Computed values

Calculations on a substitutional Mn atom (11-fold site) in omega-phase Ti (1 in 36) with DFT (LDA) yield a density of states within about 0.4 eV of the Fermi energy of 1.256 states/eV per atom.
With BLYP, we obtain for trigonal Hf<sub>4</sub>Sb<sub>2</sub>AsP (#164) (remark: doubtful) a density of states within about 0.4 eV of the Fermi energy of 0.277 states/eV per atom.
Calculations on a Pb substitutional on Sn (6-fold site) in trigonal Sn<sub>3</sub>As<sub>2</sub>Se<sub>6</sub> (#147) (1 in 9) with DFT (PBEsol) yield a density of states within about 0.4 eV of the Fermi energy of 0.221 states/eV per atom.
With r²SCAN+rVV10, we obtain for orthorhombic CaTi<sub>2</sub>O<sub>4</sub> (#63) a density of states within about 0.4 eV of the Fermi energy of 0.420 states/eV per atom.